DFT results

Crystal & System & Functional & Remark & Result \\
\hline
(101)-oriented SiO2 in the alpha-cristobalite phase with 4.9 surface F atoms per nm² & etch step (*O)SiF3 + HF(g) → *OH + SiF4(g) (HF breaking the last Si-O back bond; once the site has reacted with 2 HF), 1.63 nm² cell & transition-state theory on HSE06-D3(BJ)//r²SCAN+rVV10 with a CCSD(T) cluster correction & r2SCAN+rVV10 missed its lab check on barriers & common logarithm of the rate in s⁻¹ per empty site for crossing the barrier from the gas at 1 Torr and 25 °C -16.2; common logarithm of the rate in s⁻¹ per empty site for crossing the barrier from the gas at 1 Torr and 250 °C -8.3; common logarithm of the rate in s⁻¹ per empty site for crossing the barrier from the gas at 1 Torr and 600 °C -4.1; log10 k (k in s⁻¹, reaction from the adsorbed state, 25 °C) -11.0; log10 k (k in s⁻¹, reaction from the adsorbed state, 250 °C) -1.2; log10 k (k in s⁻¹, reaction from the adsorbed state, 600 °C) 4.0 \\
H-terminated Si(100)-(2×1), one H per dimer atom & etch step (*Si)2(*SiH)SiH + CF2(g) → (*Si)(*SiH)SiH-CF2-*Si (CF2 inserting into the Si-Si back bond), 1.18 nm² cell & transition-state theory on r²SCAN+rVV10 & this method missed its lab check on barriers & log10 of the pseudo-first-order rate constant in s⁻¹ per free site, from the gas at 1 Torr and 25 °C 0.2; log10 of the pseudo-first-order rate constant in s⁻¹ per free site, from the gas at 1 Torr and 250 °C 0.6; log10 of the pseudo-first-order rate constant in s⁻¹ per free site, from the gas at 1 Torr and 600 °C 0.9; log10 of the surface reaction rate constant in s⁻¹ at 25 °C, from the adsorbed state 7.6; log10 of the surface reaction rate constant in s⁻¹ at 250 °C, from the adsorbed state 8.8 \\
Si0.5Ge0.5(100)-(2×1), with one Cl on each dimer atom & etch step (*Si)2(*SiCl)GeCl + HCl(g) → (*Si)2GeCl2 + *SiHCl (HCl breaking the Ge-Si dimer bond), at a site where one Ge atom starts bonded to Cl at 2.16, Si at 2.40, Si at 2.41, Si at 2.46 Å, 1.22 nm² cell & transition-state theory on RPBE//r²SCAN+rVV10 & r2SCAN+rVV10 missed its lab check on barriers; one random arrangement of the alloy & log10 of the pseudo-first-order rate constant in s⁻¹ per free site, from the gas at 1 Torr and 25 °C -35.1; log10 of the pseudo-first-order rate constant in s⁻¹ per free site, from the gas at 1 Torr and 250 °C -18.9; log10 of the pseudo-first-order rate constant in s⁻¹ per free site, from the gas at 1 Torr and 600 °C -10.1 \\